Q: What does DFT (r2SCAN) give for BaSiTeO$_6$ [P312]?
A: The bulk modulus is 117 GPa.

Q: What does r²SCAN+rVV10 give for O3-NaScO$_2$?
A: The calculated band gap is 4.57 eV.

Q: What does DFT (r2SCAN) give for a (301)-oriented surface of NiPt$_8$ [I4/mmm]?
A: The surface energy is 1.71 J/m².

As measured, Li2Te (Fm-3m) has a cohesive energy of 2.97 eV per atom (heats of formation). As measured, Li2Te (fluorite, Fm-3m) has a density of 3.39 g/cm³ (X-ray).
Q: What does DFT (r2SCAN) give for Li$_2$Te [P6$_3$/mmc]?
A: The density is 3.73 g/cm³, the energy above competing phases is 114 meV/atom and the cohesive energy is 2.89 eV/atom.

Q: What does DFT (r2SCAN) give for Nb$_5$S$_4$ [I4/m]?
A: The bulk modulus is 143 GPa.

As measured, Bi2Te3 (tellurobismuthite, Bi2Te2S type, R-3m) has a density of 7.862 g/cm³ (298 K, X-ray diffraction).
Q: What does rev-vdW-DF2 give for Bi2Te3 [C2/m]?
A: The density is 7.80 g/cm³, the energy above competing phases is 62 meV/atom and the states at Fermi level is 0.03 per eV per atom.

Q: What does hybrid DFT (HSE06) give for Na$_4$PbO$_4$ [P$\bar{1}$]?
A: The calculated band gap is 2.82 eV.

Task: estimate the DFT (r2SCAN) result for Ti$_2$Mn$_4$Al$_3$ [P$\bar{3}$m1].
Answer: density 5.14 g/cm³, energy above competing phases 23 meV/atom, cohesive energy 3.98 eV/atom and states at Fermi level 0.47 per eV per atom

Q: What does DFT (r2SCAN) give for Ba$_3$WN$_4$ [Pbca]?
A: The net magnetic moment is 0.00 μB per atom.

Task: estimate the DFT (r2SCAN) result for Sc$_2$Ni$_2$Si$_3$ [Cmcm].
Answer: volume 14.6 Å³ per atom

Task: estimate the PBEsol+DMFT at 600 K with a fixed double counting result for HoMnSn$_2$ [Pbam] (remark: 4f levels left out; 4f moments left out).
Answer: magnetic ions' share of the states at the poorer edge of the gap by DMFT, taken as 0 if there is no gap or a wide band sets it 0.00 % and mean lasting moment of the Mn atoms by DMFT 3.37 μB

Task: estimate the DFT (r2SCAN) result for Fe4Ni3 [I4/mmm].
Answer: net magnetic moment 1.89 μB per atom